DFT results

According to r2SCAN, Ge3Si2Sn (space group #20) has a formation energy per atom of 0.05 eV/atom.
According to r2SCAN, a neutral Ti-on-Nb antisite in Y2TiNbSi2 (space group P-4m2) (24-atom cell) (remark: doubtful: the cells may be in different spin or electronic states, so their differences needn't come from the stated change) has an electron spin polarization in an energy window around EF of 17.89 % and a total spin moment ms of the cell of 4.963 μ_B.
According to HSE06, the (110) surface of Fr2Se3 (space group Cmc21) (6.5 Å film) has a computed band gap Eg of 2.37 eV.
At the HSE06 level, P incorporated on the Se sublattice (site 3 of 4) in Mn3Se4Te2 (space group #156) (substitution level 1/16) shows a total spin moment ms of the cell of 37.3 μ_B and a maximum site-projected spin moment of 3.903 μ_B.
At the HSE06 level, Fe4Mn3 (space group #12) (remark: doubtful: it includes the strain energy of another functional's geometry) shows a formation energy per atom of 0.69 eV/atom.
According to PBEsol+DMFT, HfFe6Zn6 (space group C2/m) has a largest long-lived d-shell local moment in the paramagnetic state of 1.544 μ_B and a highest instantaneous on-site magnetic moment of the d electrons of 2.215 μ_B.
At the r2SCAN level, Bi incorporated on the Ir sublattice in Br4Cs2F2Ir (space group #12) (substitution level 1/4) shows a unit cell dimension a of 12.88 Å, a length of lattice vector b of 7.537 Å, a c lattice constant of 7.627 Å, a doped-site bond distance d_avg, averaged over the 2 nearest neighbours of 2.212 Å and a per-atom volume change ΔV/V0 of 2.285 %.
According to HISS, a sheet of GeS2Se2Sn (space group #11) (4-layer) has a computed lowest direct band-gap energy E_dir of 1.338 eV and a harmonic mean of the directional hole effective masses of 0.431 m₀.
At the GFN1-xTB (tight binding) level, PbGeSi16C2 (space group Cm) (remark: doubtful: it includes the strain energy of another functional's geometry) shows a mixing energy relative to GeSi8C and PbSi8C in the R3m structure of -20.66 meV per atom.
At the r2SCAN level, Al incorporated on the Cd sublattice in CdMgS6Zn4 (space group #160) (substitution level 1/4) shows a computed largest gap near EF of 2.472 eV and a computed HOMO-LUMO gap of 0.000 eV.
At the PBEsol level, Cd incorporated on the Sr sublattice (8-fold site) in HfO3Sr (space group #63) (substitution level 1/8) (remark: doubtful: the cell's symmetry or starting geometry may have kept it from a lower structure) shows a doped-site bond distance d_avg, averaged over the 8 nearest neighbours of 2.638 Å and a per-atom volume change ΔV/V0 of -0.834 %.
According to PBEsol, the (110) surface of Pd3CuIn2 (space group P4/mmm) (4.6 Å film) (remark: doubtful) has an E_vac − EF of 4.61 eV.
According to PBEsol, BNb2Ru6 (space group #225) has a volume of 13.5 Å³/atom.
According to r²SCAN+SOC, a neutral missing La atom (site 4 of 5) in Al3La12Mg (space group #123) (32-atom simulation cell, with respect to the elemental phases) (remark: doubtful: it includes the strain energy of another functional's geometry) has an energy of formation of 1.31 eV.
According to PBEsol, CeTi2O6 (space group P-31m) (remark: without LO-TO splitting) has a maximum zone-center phonon frequency (no LO-TO splitting) of 697 1/cm.
According to r2SCAN, Y incorporated on the vanadium sublattice (site 1 of 3) in Ba2O9V3 (space group #4) (substitution level 1/6) has a unit cell dimension a of 8.489 Å, a length of lattice vector b of 6.131 Å, a c lattice constant of 9.599 Å, a doped-site bond distance d_avg, averaged over the 4 nearest neighbours of 2.167 Å and a per-atom volume change ΔV/V0 of 12.33 %.
At the r²SCAN+D3(BJ)-ATM level, a neutral missing Sn atom in Ge2O6SnZn (space group #146) (cell size N_atoms = 40) shows a density of states within about 0.4 eV of the Fermi energy of 0.014 states/eV per atom.
At the r2SCAN level, ZrSi2O6 (space group C2/c) shows a unit cell dimension a of 9.901 Å, a length of lattice vector b of 9.202 Å and a c lattice constant of 5.373 Å.
At the r2SCAN level, a neutral Sb-on-In antisite in MnAu7In2Sb2 (space group I4/mmm) (24-atom cell, from the pure elements) (remark: not the ground state) shows an energy of formation of 0.37 eV.
At the SevenNet-l3i5 (machine-learned potential) level, a neutral missing O atom (site 1 of 3) in Al2O4Sn (space group #40) (42-atom simulation cell, with respect to the elemental phases) shows an energy of formation of 5.85 eV.
At the HSE06 level, a neutral Ge vacancy (next to 1 Ge and 3 Si) in SnGeSi4 (space group P3m1) (36-atom cell) shows a density of states within about 0.4 eV of the Fermi energy of 0.142 states/eV per atom.
As measured, MgS (F-43m) has a = 5.62 Å (zincblende). As measured, MgS (Fm-3m) has a density of 2.68 g/cm³ (pycnometry). According to HSE06, zinc blende MgS has a unit cell dimension a of 5.659 Å, a ρ_calc of 2.066 g cm⁻³, a mean nearest-neighbor separation of 2.450 Å and an average distance between S and its 4 nearest neighbours of 2.450 Å.
According to GW (G0W0 from r²SCAN), Sc substituting for In in InAl3N4 (space group Cmmm) (1 in 4) has a computed largest gap near EF of 4.571 eV and a computed HOMO-LUMO gap of 4.571 eV.
At the r2SCAN level, the (010) surface of NbCoP (space group Pnma) (3.6 Å film) shows an E_vac − EF of 4.42 eV.